Computed values

r²SCAN predicts that HfCoAs2 (space group #164) has a mass density of 9.47 g/cm3, an energy above the convex hull of competing phases of 53 meV atom⁻¹, an energy of cohesion of 4.85 eV/atom and an electronic density of states at the Fermi level N(E_F) of 0.47 per eV per atom.

r2SCAN+rVV10 predicts that ThOsI (space group #194) has a mass density of 9.73 g/cm3, an energy above the convex hull of competing phases of 74 meV atom⁻¹, an energy of cohesion of 6.24 eV/atom and an electronic density of states at the Fermi level N(E_F) of 0.73 per eV per atom.

PBEsol predicts that Na3Cu7S7 (space group #160) has a mass density of 4.27 g/cm3 and an electronic density of states at the Fermi level N(E_F) of 0.61 per eV per atom.

r2SCAN+rVV10 gives magnesium borohydride (Mg(BH4)2) (space group #118) a mass density of 0.99 g/cm3, an energy above the convex hull of competing phases of 8 meV atom⁻¹ and an energy of cohesion of 3.25 eV/atom. Measurements on Mg(BH4)2 (γ, Ia-3d) find a density of 0.5431 g/cm³.